| Crystal | Functional | Work of separation [J/m²] | Shortest distance across [Å] | Contact potential [eV] |
|---|---|---|---|---|
| Fd-3m YIr2(100) on Pm-3m Ni3Ge(100) | r²SCAN+rVV10 | 4.06 | 2.41 | -0.342 |
| P42/mnm RuO2(100) on Fm-3m LaMg3(110) | r²SCAN+rVV10 | 4.54 | 1.93 | 2.22 |